DFT results

| Compound | Space group | Functional | Result |
|---|---|---|---|
| Ga2SeS | R3m, No. 160 | PBE+D3(BJ) | volume 22.9 Å³/atom |
| GeCrTe3 | R-3, No. 148 | r²SCAN+D3(BJ) | mean electron mass 0.36 m_e |